Computed values

Calculations on Cu2Ga2TeSe3 in C2 with r2SCAN+rVV10 yield a volume of 22.8 Å³ per atom.

With DFT-r2SCAN, we obtain for GdTaO4 in P2/c a bulk modulus K of 159 GPa.

Calculations on a neutral O monovacancy in Ba2MnRuO6 in R-3m (at the O-rich extreme) with DFT-r2SCAN yield a formation energy of 3.13 eV.

With the study of adsorption in HSE06 (starting from r2SCAN+rVV10's structures), we obtain for the (001) surface of Cu2MgSnTe4 in I-42m a HSE06 adsorption energy of CO of -0.38 eV.

With r2SCAN+U, we obtain for NiMnIn2O6 in P21/c a calculated minimum direct band gap of 1.93 eV.

Calculations on a (211) slab of A15 Nb3Pt with DFT-PBEsol yield an E_vac − E_F of 4.12 eV.

With DFT-r2SCAN, we obtain for CaCN2 in R-3m a formation energy from the elements of -1.03 eV/atom. In the lab, it shows a formation enthalpy of -351.4 kJ/mol.

Calculations on C at an interstitial site in ordered In0.125Ga0.875As in F-43m with the study of a defect (r2SCAN, against HSE06's band edges) yield an energy of formation of the defect with the Fermi energy at the gap centre, in the growth limit that favours it of 4.42 eV and a ΔE_f of the interstitial (E_F at mid-gap, μ of the pure element) of 4.42 eV.